Pt solute atom at the Σ9 (114) symmetric tilt grain boundary about the [1-10] axis in body-centred cubic Mo, replacing molybdenum 1.5 Å from the grain-boundary plane, one solute atom for every 0.84 nm² by r2SCAN meta-GGA (remark: this method missed its lab check) → impurity segregation energy with respect to the substitutional position in bulk Mo (negative = attractive) -1.08 eV